{"formula": "BaSrSnTiO6", "sg": "Pmmm", "case": "+0.5% uniaxial strain along [001]", "xc": "PBEsol", "conduction-band effective mass [m_0]": 0.40}
{"formula": "GeBiSb₃Te₇", "sg": "P3m1", "xc": "GLLB-SC", "conduction-band effective mass [m_0]": 0.13}